SnAuLa3Se7 (P6_3) by HSE → calculated band gap 2.18 eV
MnMgCa2Se4 (P2/m) by HSE → calculated band gap 2.86 eV
Au2AgMg (Pmmn) by r²SCAN → absorption cross section per unit volume of a small sphere in water from 400 to 700 nm 24 μm²/μm³, absorption cross section per unit volume of a small sphere in water from 700 to 1350 nm 1.6 μm²/μm³
WLaON2 (P2_1/c) by r²SCAN → density of states at the Fermi level with spin-orbit coupling 0.13 per eV per atom, SOC-corrected cohesive energy 6.61 eV/atom